{"formula": "the reaction N2H4* → NH2NH* + H* on Ru(0001) precovered with 1.9 chd per nm²", "case": "1.59 nm² cell, chd: 1,3-cyclohexadiene", "xc": "r2SCAN+rVV10//rev-vdW-DF2", "remark": "the same calculation in rev-vdW-DF2 missed its lab check on clean surfaces' barriers; the clean surface's cell may differ in width", "difference in gas-referenced transition-state energy between the covered and clean surfaces (covered − clean) [eV]": 0.55}
{"formula": "Ir(CH2CHCH2)3* → Ir(CH2CHCH2)2(CH2CCH2)* + H* on Ir(111) precovered with 3.7 NH/nm²", "case": "slab area 1.61 × 10⁻¹⁴ cm² per cell", "xc": "r2SCAN+rVV10//rev-vdW-DF2", "remark": "the same calculation in rev-vdW-DF2 missed its lab check on clean surfaces' barriers; counts from the reactant's rearranged layer; the top may be too high, as its layer is in a higher form than the reactant's; the search may have missed a lower arrangement of the layer; the barrier may be too low, as DFT didn't follow the whole path; it binds differently on the clean surface", "difference in gas-referenced transition-state energy between the covered and clean surfaces (covered − clean) [eV]": 0.54}
{"formula": "reaction N2H4* → 2 NH2* on Rh(211) precovered with 1.7 (MeCp) per nm²", "case": "slab area 1.78 × 10⁻¹⁴ cm² per cell", "xc": "rev-vdW-DF2", "remark": "this method missed its lab check on clean surfaces' barriers; the layer has a lower arrangement that the search missed; the clean surface's cell may differ in width", "difference in gas-referenced transition-state energy between the covered and clean surfaces (covered − clean) [eV]": 0.34}
{"formula": "formation of CO* and adsorbed atomic carbon from CCO* on molybdenum (321) precovered with O at an areal density of 18.9 at./nm²", "case": "slab area 1.11 × 10⁻¹⁴ cm² per cell", "xc": "r2SCAN+rVV10//rev-vdW-DF2", "remark": "the same calculation in rev-vdW-DF2 missed its lab check on clean surfaces' barriers; the layer has a lower arrangement that the search missed; the surface itself rearranges; counts from the reactant's rearranged layer; may include a further rebuilding of the surface", "difference in gas-referenced transition-state energy between the covered and clean surfaces (covered − clean) [eV]": 4.28}